Calculated properties

formula & space group & method & remark & result \\
\hline
tetragonal GaAl$_6$P$_7$ & #119 & PBEsol & - & hole effective mass (harmonic mean over directions) 0.331 m_e; modulus of rigidity (Hill average) 46.64 GPa; VRH Young's modulus 118.6 GPa; elastic stiffness constant C$_{11}$ 158.3 GPa; elastic stiffness constant C$_{12}$ 36.58 GPa \\
triclinic SnC$_2$N$_2$Se$_2$ & #2 & LDA & - & hole effective mass (harmonic mean over directions) 0.663 m_e \\
Li2CaMgBr5Cl & P1 & PBEsol & - & hole effective mass (harmonic mean over directions) 1.152 m_e; modulus of rigidity (Hill average) 13.44 GPa; VRH Young's modulus 34.79 GPa; highest zone-center phonon frequency of the computed cell 296.3 cm^-1; mixing energy relative to Li$_2$CaMgCl$_6$ and Li$_2$CaMgBr$_6$ in the R3 structure 0.865 meV/atom; Poisson's ratio (Voigt–Reuss–Hill average) 0.294 \\
monoclinic Rb$_2$Ra$_2$SO$_2$ & #12 & r²SCAN & doubtful & hole effective mass (harmonic mean over directions) 1.246 m_e \\
cubic Na$_6$OTe$_2$ & #225 & N12 & doubtful & hole effective mass (harmonic mean over directions) 1.401 m_e \\
LiLaYC3O9F & P3m1 & PBEsol & doubtful & hole effective mass (harmonic mean over directions) 1.791 m_e \\
tetragonal Cd$_5$S$_2$Se$_2$Te & #119 & r²SCAN & doubtful & hole effective mass (harmonic mean over directions) 0.297 m_e \\
rhombohedral MgHfF$_6$ & #148 & HSE06 & doubtful & hole effective mass (harmonic mean over directions) 3.319 m_e \\
rhombohedral Sn$_4$SSe$_2$Te & #160 & optB88-vdW & doubtful: the gap is so narrow that the bands may be inverted & hole effective mass (harmonic mean over directions) 0.209 m_e \\
trigonal Sb$_2$GaN$_2$As & #156 & HSEsol & doubtful & hole effective mass (harmonic mean over directions) 0.501 m_e \\
HgMg3S4 & P-4m2 & LDA & - & hole effective mass (harmonic mean over directions) 0.613 m_e \\
orthorhombic Sc$_2$Ga$_2$InN$_5$ & #71 & PBEsol & doubtful & hole effective mass (harmonic mean over directions) 0.475 m_e \\
monoclinic Au$_2$N$_2$C$_2$SO & #6 & optPBE-vdW & doubtful & hole effective mass (harmonic mean over directions) 2.217 m_e \\
Na2LiIrBr6 & P-3m1 & PBEsol & - & hole effective mass (harmonic mean over directions) 1.918 m_e \\
orthorhombic SrCaZnTe$_3$ & #63 & PBEsol & - & hole effective mass (harmonic mean over directions) 0.340 m_e; highest zone-center phonon frequency of the computed cell 202.3 cm^-1 \\
SrCaAuP & F-43m & WC & - & hole effective mass (harmonic mean over directions) 0.147 m_e \\
orthorhombic SnZn$_4$Se$_5$ & #44 & PBEsol & - & hole effective mass (harmonic mean over directions) 1.129 m_e \\
monoclinic CuCdAlS$_3$ & #8 & TASK & doubtful & hole effective mass (harmonic mean over directions) 1.106 m_e \\
tetragonal Ag$_2$ZnSiTe$_4$ & #121 & r²SCAN & - & hole effective mass (harmonic mean over directions) 0.187 m_e \\
orthorhombic Mg$_2$Cd$_2$SeS$_3$ & #44 & PBEsol & - & hole effective mass (harmonic mean over directions) 0.421 m_e; modulus of rigidity (Hill average) 41.93 GPa; VRH Young's modulus 106.6 GPa; highest zone-center phonon frequency of the computed cell 278.8 cm^-1; mixing energy relative to MgCdS$_2$ and MgCdSe$_2$ in the I41/amd structure 10.31 meV/atom; Poisson's ratio (Voigt–Reuss–Hill average) 0.271 \\
cubic Sc$_4$NiPt$_3$Sb$_4$ & #215 & r²SCAN & - & hole effective mass (harmonic mean over directions) 0.241 m_e; modulus of rigidity (Hill average) 62.82 GPa; VRH Young's modulus 160.5 GPa; highest zone-center phonon frequency of the computed cell 266.5 cm^-1; mixing energy relative to ScPtSb and ScNiSb in the F$\bar{4}$3m structure 9.856 meV/atom; Poisson's ratio (Voigt–Reuss–Hill average) 0.278 \\
rhombohedral ordered ZnSe$_{0.2}$Te$_{0.8}$ & #160 & PBEsol & - & hole effective mass (harmonic mean over directions) 0.191 m_e; modulus of rigidity (Hill average) 24.70 GPa; VRH Young's modulus 64.05 GPa; elastic stiffness constant C$_{11}$ 90.62 GPa; elastic stiffness constant C$_{12}$ 35.72 GPa \\
PbSiTeO6 & P312 & mBJ & - & hole effective mass (harmonic mean over directions) 0.712 m_e \\
orthorhombic sodium hydroselenide & #38 & rev-vdW-DF2 & - & hole effective mass (harmonic mean over directions) 0.834 m_e \\